{"formula": "additional N atom in a-Ru₈₀P₂₀", "case": "single cell, most stable site, neighbours Ru 1.94, 1.95, 1.97, 2.05, 2.17 Å", "xc": "r²SCAN", "remark": "a learned potential made the glass", "N vib. freq. (lowest of 3, fixed host) [cm^-1]": 452, "second-highest of the three vibrational frequencies of N in the frozen host [cm^-1]": 490, "ν_max of the three N modes (host fixed) [cm^-1]": 713}
{"formula": "Mo monomer at a close-packed step on Pd(100)", "xc": "RPBE", "remark": "the adatom is metastable, as it's lower once it enters or rearranges the surface; the slab's magnetism may be an artefact", "adatom energy at the step bottom relative to the terrace [eV]": -0.428}
{"formula": "amorphous InGaZnO_x (In/Ga/Zn molar ratio 2/3/1)", "case": "In atom (bonded to 5 O; to 6 O without the defect; 3.63 Å from the defect) at interstitial H (charge -1; as H on metal; nearest metals In at 1.8 Å, In at 2.1 Å, Ga at 2.7 Å, Ga at 2.8 Å and In at 3.2 Å)", "xc": "HSE06 on r²SCAN geometries", "remark": "such values missed their lab check, which had only other elements; a learned potential made the glass; the structure isn't a minimum in HSE06; usually not the lowest form at this charge; includes a lasting rearrangement of the glass", "¹¹⁵In quadrupolar coupling constant C_Q [MHz]": 211}
{"formula": "the aqueous cleavage of the Si-Sb bond of Si(OH)3-SbH2 (a cluster model of antimony-doped silicon) by HF", "case": "3 further explicit waters, etchant at 1 mol/L, associative path", "xc": "ωB97M-V/SMD//B3LYP-D4", "remark": "this method missed its lab check", "relative Gibbs energy of the pre-reactive complex (25 °C, separated reactants as zero) [kJ mol⁻¹]": 23.2, "Gibbs activation energy ΔG‡ of TS1 measured from the separate reactants (2 H transfers with formation of the Si-F bond, 25 °C) [kJ mol⁻¹]": 54.2, "ΔG(INT1, adduct) at 25 °C relative to separated reactants [kJ mol⁻¹]": 39.8, "ΔG‡(TS2) with respect to the separated reactants for Si–Sb bond scission at 25 °C [kJ mol⁻¹]": 46.6, "ΔG of the second intermediate vs. separated reactants (bond broken, new group bound to the center, 25 °C) [kJ mol⁻¹]": 14.1, "TS3 free energy referenced to the free reactants (H transfer, 25 °C) [kJ mol⁻¹]": 16.9}
{"formula": "amorphous-phase Hf₂Si₂O₅N₂", "case": "reaction Hf-N + H2 → Hf-H + H-N of one molecule with one Hf-N bond, attack on Hf bonded to 4 O and 1 N, at one 2.05 Å bond chosen for a low-energy TS, the leaving N linked to 1 Si and 2 Hf with angles of 99° and 122° to that bond", "xc": "transition-state theory on r²SCAN+rVV10", "remark": "not checked against measurements; a learned potential made the glass; may be several orders of magnitude too high; the search is unsure in glasses with a metal; the attacked bond doesn't fully break; no tunnelling or back reaction", "common logarithm of the rate constant in s⁻¹ at T = 25 °C, given a molecule neighboring the bond": 9.9, "log10 per-bond rate (s⁻¹, equilibrated with 1 bar of gas, 25 °C)": -6.3}
{"formula": "gaseous Ta(NtBu)Cl", "case": "name: (tert-butylimido)chlorotantalum", "xc": "G0W0@ωB97X-D3(BJ)//ωB97X-D3(BJ)", "remark": "not checked against measurements; spin-contaminated", "binding energy of occupied level 7 counted down from the HOMO, degenerate levels counted once [eV]": 13.2, "binding energy of occupied level 8 counted down from the HOMO, degenerate levels counted once [eV]": 13.3, "binding energy of occupied level 9 counted down from the HOMO, degenerate levels counted once [eV]": 14.0, "binding energy of occupied level 10 counted down from the HOMO, degenerate levels counted once [eV]": 15.3, "binding energy of occupied level 11 counted down from the HOMO, degenerate levels counted once [eV]": 15.6, "binding energy of occupied level 12 counted down from the HOMO, degenerate levels counted once [eV]": 17.8}
{"formula": "H_i in a-In-Nb-O (In:Nb = 5:1)", "case": "averaged over sites, Fermi level at EC, chemical potential from ½H₂", "xc": "r²SCAN", "remark": "a learned potential made the glass; not checked against measurements; single trapped electrons weren't searched, and may be lower in hybrids", "E^f (q = +1) [eV]": -0.79, "formation energy of the defect with charge -1 (non-hydride configurations excluded at charge -1) [eV]": 1.10}
{"formula": "C vacancy near the interface of SiO₂ on the (11̄00) face of 4H-SiC", "case": "2.0 Å into the 4H-SiC from interface 1, at a site bonded to 4 Si, Fermi level at the VBM of 4H-SiC, against graphite", "xc": "HSE06", "remark": "one site in one model; not checked against measurements", "defect formation energy E_f for q = 0 [eV]": 4.67, "defect formation energy E_f for q = -1 [eV]": 7.57, "defect formation energy E_f for q = -2 [eV]": 10.45}
{"formula": "O₂Si-back-bonded Si dangling bond near the SiO₂/Si(001) interface of model 2", "case": "0.9 Å into the amorphous SiO2 from interface 1, total charge 0, reaction: Si-F → bare Si + F in a nearby bond", "xc": "HISS", "remark": "one path at one site in one model; the end is hardly a minimum; not checked against measurements", "reaction energy [eV]": 3.28}
{"formula": "SiH₂I₂* dissociation into SiHI₂* and H* on Si-terminated CoSi₂(111) with 9.0 preadsorbed Cl atoms per nm²", "case": "cell cross-section 1.12 nm^2", "xc": "RPBE//rev-vdW-DF2", "remark": "the surface itself rearranges; the layer rearranges into a higher form than its reference, and a lower one may exist; may include a further rebuilding of the surface", "reverse activation energy relative to the separately adsorbed products [eV]": 0.29, "transition-state energy referenced to the vapour-phase reactant [eV]": 3.39}
{"formula": "zinc-blende GaP", "sg": "F4̄3m, #216", "case": "Ru atom occupying a Ga lattice site, q = +1, n_def = 1 × 10²⁰ cm⁻³, no scattering by free carriers", "xc": "HSE06 (partly with r²SCAN force constants) + T-matrix and Boltzmann transport", "remark": "the same calculation in r2SCAN missed its lab check on dopants that give free carriers; the defect's scattering is probably a little low; from a small supercell, whose images affect the defect strongly", "mean inverse phonon lifetime at 0.5 THz from defect-induced force-constant changes alone [ns⁻¹]": 0.00085, "mean inverse phonon lifetime at 1 THz from defect-induced force-constant changes alone [ns⁻¹]": 0.015, "mean inverse phonon lifetime at 1.5 THz from defect-induced force-constant changes alone [ns⁻¹]": 0.15, "mean inverse phonon lifetime at 2 THz from defect-induced force-constant changes alone [ns⁻¹]": 1.2, "mean inverse phonon lifetime at 3 THz from defect-induced force-constant changes alone [ns⁻¹]": 16}
{"formula": "Si DB backed by three O atoms near the Si₀.₅Ge₀.₅(001)/SiO₂ interface, Si₀.₅Ge₀.₅ strained to Si", "case": "3.6 Å into the amorphous SiO2 from interface 2, total charge 0, reaction: Si-H + H′2 → Si-H′ + HH′", "xc": "r²SCAN", "remark": "one path at one site in one model; an end point may not be fully relaxed; the same calculation in HSE06 missed its lab check", "activation energy of the forward reaction [eV]": 2.34}
{"formula": "the gas-phase protolysis Hf(N(CH3)2)3Cp + N2H4 → Hf(N(CH3)2)3(NH2NH) + CpH", "xc": "transition-state theory with Eckart tunneling on ωB97M-V//ωB97X-D3(BJ)", "remark": "this method missed its lab check on rates", "base-10 logarithm of the high-pressure-limit probability of reaction per collision at 100 °C": -17.5, "base-10 logarithm of the high-pressure-limit probability of reaction per collision at 200 °C": -15.1, "base-10 logarithm of the high-pressure-limit probability of reaction per collision at 300 °C": -13.5, "base-10 logarithm of the high-pressure-limit probability of reaction per collision at 400 °C": -12.4}
{"formula": "wurtzite GaN", "sg": "P63mc", "case": "Sc on Ga's site next to interstitial F, charge -1, atom: Sc with 1 F at 1.97 Å and 4 N at 2.09 to 2.15 Å, part of the defect", "xc": "r²SCAN", "ground-state q_Bader(Sc) [e]": 1.93}
{"formula": "zinc-blende SiGe", "sg": "F-43m", "case": "Re on Si's site, an ordered alloy, charge +1, spin 1, about Td symmetry", "xc": "PBEsol on HSE06 geometries", "remark": "another electronic state than HSE06's; not a gapped ground state in this method", "combined contribution of all germanium atoms to the net spin magnetisation [electrons]": 0.55, "combined contribution of all rhenium atoms to the net spin magnetisation [electrons]": 0.80, "combined contribution of all silicon atoms to the net spin magnetisation [electrons]": 0.65}
{"formula": "product complex (PC) for the ligand exchange TiHI₃(g) + AlH₃(g) → TiH₂I₂(g) + AlH₂I(g)", "case": "S = 0", "xc": "r²SCAN-D4//ωB97X-D3(BJ)", "remark": "not checked against measurements", "enthalpy minus the summed enthalpies of the isolated reactants, all at 298 K [kJ mol⁻¹]": -123.0}
{"formula": "tetragonal (P42/nmc) ZrO2 with Ga on 3.12% of the cation sites and V on 3.12% of the cation sites", "case": "stress-free, one quasi-random Zr30GaVO64 cell", "xc": "r²SCAN", "remark": "not checked against measurements", "mean electronic dielectric constant": 5.10}
{"formula": "the aqueous conversion of [Ru(C10H12N2O8)(H2O)]²⁻ (octahedral, singlet, ligand bound by 2 amine N and 3 carboxyl O) to [Ru(C10H12N2O8)]²⁻ (octahedral, singlet, ligand bound by 2 amine N and 4 carboxyl O)", "case": "balanced by liquid water; ligand, in any protonation state: ethylenediaminetetraacetate", "xc": "PBE0-D3(BJ)/SMD//B3LYP-D4 with no outer waters", "remark": "not checked against measurements", "change in standard Gibbs free energy at 25 °C [kJ mol⁻¹]": -9.8}
{"formula": "ZrAl₃", "sg": "Pm3̄m, #221", "case": "O in an interstitial position paired with an Al vacancy defect", "xc": "RPBE", "remark": "not checked against measurements; probably only metastable against splitting into two defects", "ΔEf relative to the most stable O site (Al-rich limit set by E_f = 0 for a native defect) [eV]": 1.15, "ΔEf relative to the most stable O site (Zr-rich limit set by E_f = 0 for a native defect) [eV]": 0.38, "defect formation energy relative to the lowest-energy O site, with chemical potentials halfway between their extremes [eV]": 0.57}
{"formula": "near-interface As vacancy at Al₂O₃ on As-terminated GaAs(001)", "case": "3.6 Å into the GaAs from interface 1, the upper As-terminated (001) face of GaAs against Al2O3, at a site bonded to 4 Ga", "xc": "HISS", "remark": "one site in one model; includes a wider rearrangement of the stack; the defect moves or rebonds away from this site; the same calculation in HSE06 missed its lab check", "defect effective U parameter centered on charge state +2 [eV]": -0.69, "defect effective U parameter centered on charge state +1 [eV]": 1.19}
{"formula": "bare Mo(110)", "case": "band of the bend of CH bonded to two C and two Mo (mixed with the C-C stretch of CH bonded to two C and two Mo; C-C stretch of CH bonded to two C and Mo; the 5th highest in wavenumber of 7 such; one mode per cell) at the reacting site before the step C5H5* + H* → CpH (earlier: CpH dissociates at a bond to H), 1.1 nm² cell", "xc": "PBEsol", "remark": "not checked against measurements", "infrared band strength per cell for out-of-plane polarisation [km/mol]": 3.1}
{"formula": "amorphous InGaZnO_x (In/Ga/Zn molar ratio 1/1/4)", "case": "Zn atom (bonded to 4 O; 3.94 Å from the defect) at an O vacancy (charge +2; the missing O was bonded to 1 Ga and 2 Zn; nearest metals Zn at 2.1 Å, Zn at 2.3 Å, Ga at 2.9 Å, Zn at 3.1 Å and Zn at 3.2 Å)", "xc": "r²SCAN", "remark": "not checked against measurements; a learned potential made the glass; without the cell's charged background, about 0.2 eV higher per unit of positive charge; with the core hole its sign may differ", "initial-state ΔBE(Zn 1s) vs. the Zn mean in the defect-free film [eV]": 0.11, "initial-state Zn 1s core-level binding energy shift relative to the same atom in the defect-free structure [eV]": 0.10}
{"formula": "HfZrO4", "sg": "Pc", "case": "Y on Hf's site next to Y on Zr's site, an ordered alloy, in its lowest form at each charge", "xc": "r²SCAN", "remark": "the pair may not be bound; not checked against measurements", "lowest eigenvalue of the elastic dipole tensor in charge state -2, with the Fermi level at the VBM (positive for lattice expansion) [eV]": 13.3, "intermediate principal value of the force dipole tensor (elastic dipole, positive for dilation of the crystal) in the -2 charge state, EF at the valence band top [eV]": 20.1, "maximum principal elastic dipole, charge -2, EF − E_VBM = 0 (positive for expansion) [eV]": 26.8}
{"formula": "amorphous CaMgSi2O6", "case": "one H2O molecule, at one cell's bottleneck, in a ring of 3 Ca, 1 Mg, 2 Si and 6 O atoms, centred 1.14 Å from the nearest atom of the undisturbed glass, closest contact H to O 1.37 Å", "xc": "r²SCAN+rVV10", "remark": "not checked against measurements; a learned potential made the glass; bonds of the glass change; for the intact gas, which may also react with the glass; a lower path may be missing", "permeation barrier (highest point on the lowest-barrier path through the glass, relative to the free gas) [eV]": 1.32, "overall diffusion barrier along the optimal minimum-energy path (MEP) through the glass, referenced to the lowest-energy site [eV]": 2.40, "ΔE_ZPE for the barrier to permeation [eV]": 0.10}
{"formula": "beta-Si₃N₄ (101̄0) (clean surface)", "case": "Zr atom (in Cl2Zr; bonded to 2 Cl, and to 3 N of the surface) of reacted ZrCl4 (split into Cl2Zr (on N and Si) and 2 × Cl (on Si)), 0.76 nm⁻² coverage", "xc": "PBEsol ΔSCF on r²SCAN+rVV10 geometries", "remark": "not checked against measurements; other products may be lower; less sure, as electrons probably drifted into a level that the hole pulls down; less sure for a transition metal in a compound", "XPS chemical shift of Zr 3d5/2 vs. Zr bonded to 4 Cl in ZrCl₄(g) [eV]": -1.59}
{"formula": "TaSi₂", "sg": "P6₂22, #180", "case": "solute Re atoms, chemical-potential range limited by precipitation of the pure elements or by vacancies forming spontaneously, without other compounds as competing phases", "xc": "optB86b-vdW on r²SCAN geometries", "remark": "the same calculation in r2SCAN missed its lab check; this route is in doubt", "equilibrium activation energy Q for diffusion via Ta vacancies in the Ta-rich limit, measured from its lowest-energy site [eV]": 8.39, "equilibrium activation energy for diffusion by the Ta vacancy mechanism, relative to its most stable site (Si-rich limit) [eV]": 7.03}
{"formula": "Si₂N₂O", "case": "Si PKA, sinoite structure, c < b < a, PKA with 3 N and 1 O nearest neighbours, 200 atoms at 0 K, launch direction [-0.25 0.69 1] lying 46° from the nearest bond, closest pass 0.5 Å to the O atom 3.3 Å ahead, a single trajectory at a recoil energy of 46.9 eV", "xc": "r²SCAN molecular dynamics", "PKA displacement at t = 3.77 fs [Å]": 0.66, "PKA displacement at t = 5.06 fs [Å]": 0.87, "PKA displacement at t = 7.79 fs [Å]": 1.28, "PKA displacement at t = 10.75 fs [Å]": 1.69, "PKA displacement at t = 16.8 fs [Å]": 2.26, "PKA displacement at t = 25.04 fs [Å]": 2.48}
{"formula": "breakdown of Hf(CH₃O)(CH₃) already adsorbed on Hf/N-terminated HfN(100) into Hf(CH₃)* and CH₃O*", "xc": "optB88-vdW//rev-vdW-DF2", "remark": "the same calculation in rev-vdW-DF2 missed its lab check", "forward barrier Ea,fwd, referenced to the adsorbed reactant [eV]": 1.64}
{"formula": "amorphous In-Ga oxide (In:Ga = 1:1)", "case": "In atom (bonded to 6 O and 1 H; to 6 O without the defect; 2.02 Å from the defect) at an O vacancy with one H 3.2 Å away (charge -1; as H on metal; the missing O was bonded to 1 In and 2 Ga; the metals nearest to the vacant site are In at 1.7 Å, Ga at 1.7 Å, Ga at 2.2 Å, Ga at 2.6 Å and Ga at 3.5 Å)", "xc": "LAK on r²SCAN geometries", "remark": "such values missed their lab check, which had only other elements; a learned potential made the glass; metals trap two of the electrons, and in HSE06 such forms are almost never as stable as charge +1; includes a lasting rearrangement of the glass", "¹¹⁵In quadrupolar coupling constant C_Q [MHz]": -90}
{"formula": "amorphous-phase Si₄O₅N₂", "case": "reaction Si-N + HCl → Si-Cl + H-N of one molecule with one Si-N bond, single site selected for low ETS, d(Si–N) = 1.75 Å, attacked Si bonded to 2 O + 2 N, leaving N to 3 Si, ∠Si–N–Si = 115° and 129° from this bond", "xc": "PBE0-D3(BJ) on r²SCAN+rVV10 geometries", "remark": "the same calculation in r2SCAN+rVV10 missed its lab check on reaction energies; a learned potential made the glass; the attacked bond doesn't fully break", "reaction energy ΔE referenced to the isolated molecule and the bare glass, negative if favorable [eV]": -0.26}
{"formula": "fluorinated monoclinic HfO2(-111), with 18.3 F per nm²", "case": "one impact of a neutral 50 eV Ne atom, incident along the normal, on a line that passes 1.14 Å from F 1.0 Å above the top and 1.30 Å from Hf 0.5 Å below the top, slab at 0 K", "xc": "PBEsol on r²SCAN geometries", "remark": "not checked against measurements; one trajectory, not a mean", "net energy change after the Ne impact: relaxed slab with the Ne plus whatever left it at rest, minus pristine slab plus free Ne [eV]": 1.31}
{"formula": "complex of one oxygen vacancy and 2 hydrogen atoms near the interface of amorphous SiO₂ with the β-Ga₂O₃(2̄01) substrate", "case": "1.0 Å into β-Ga₂O₃ from interface 1", "xc": "HSE06", "remark": "one site in one model; shallow levels aren't counted; the passivant doesn't stay bonded at the defect; includes a wider rearrangement of the stack; its depth differs with its charge", "ground-state charge q at the p-type limit (EF = VBM) of β-Ga₂O₃ [e]": 4, "stable charge with the Fermi level at the CBM of β-Ga₂O₃ [e]": 0.00}